First-principles data

Calculations on rhombohedral InAlS3 (space group R3c) with PBEsol yield a mean electronic relative permittivity of 8.310 and a long-wavelength refractive index (mean over directions) of 2.883.
Calculations on an atomically thin sheet of orthorhombic WMoO6 (space group Pmc21) (1-layer slab) with PBE yield an electron effective mass of 0.49 m_e.
With BLYP, we obtain for the neutral Ga vacancy in beta-NiGa (in the gallium-rich limit, using a cell of 32 atoms) (remark: doubtful: it includes the strain energy of another functional's geometry) a formation energy of 0.08 eV.
Calculations on a neutral Zn-on-Mg antisite (site 2 of 3) in Mg3Zn5O8 (space group Imm2) (32-atom cell, from the pure elements) with MACE-MPA-0 (machine-learned potential) yield a formation energy of 2.41 eV.
Calculations on a (100)-oriented surface of orthorhombic In2TeS (space group Pmn21) (8.4 Å thick) with LAK yield a calculated smallest direct gap of 1.368 eV.
With PBE, we obtain for orthorhombic CoCuSi2 (space group Pmc21) (remark: doubtful: it includes the strain energy of another functional's geometry) a formation energy of -0.23 eV/atom.
With PW91, we obtain for neutral Se on the Pb site in rhombohedral MgPbSeTe (space group R3m) (pure-element reservoirs, 28-atom supercell) (remark: doubtful: it includes the strain energy of another functional's geometry) a formation energy of 2.01 eV.
Calculations on N substituting for O (next to 1 Nb and 1 V) in VNbO4 (space group Imm2) (25% N) with PBEsol yield a lattice constant a of 3.736 Å, a lattice constant b of 5.913 Å, a lattice constant c of 9.256 Å, a mean distance from the doped site to its 2 nearest neighbours of 1.791 Å and a change in volume per atom of -3.025 %.
With HSE06, we obtain for tetragonal CrNbO4 (space group I-4m2) a largest spin moment on one atom of 2.875 μB.
Calculations on rhombohedral InAl3O6 (space group R3) with PBEsol+D3(BJ) yield a hole mass (harmonic mean over directions) of 2.314 m_e.
With WC, we obtain for a (001)-oriented surface of Pt2Mo-type VNi2 (space group Immm) (3.8 Å thick) a surface energy of 3.48 J/m2.
With PBE, we obtain for a (010)-oriented surface of monoclinic TiTaSiGe (space group Cm) (5.4 Å thick) a mean distance to the nearest neighbour of 2.520 Å, a distance between the film's outermost nuclei of 3.999 Å and a shortest distance between two atoms of 2.453 Å.